Calculated properties

r²SCAN predicts that tetragonal RhFeV2 (P4/mmm) has a colour CIELAB (L*) of 80, a colour CIELAB (a*) of 3, a colour CIELAB (b*) of 3 and a colour CIELAB (C*) of 5.
r²SCAN gives Mg5Pd2Zn (Pbam) a colour CIELAB (L*) of 89, a colour CIELAB (a*) of 0.00, a colour CIELAB (b*) of 5 and a colour CIELAB (C*) of 5.